With r²SCAN, we obtain for the (21̄1̄1) trigonal Co-Ni compound Co₇Ni₂ surface [#162] a surface energy of 2.27 J/m2.
With HSE06+D3, we obtain for B3AsP2 [Cmc21] a net magnetic moment of 0.00 μB/atom.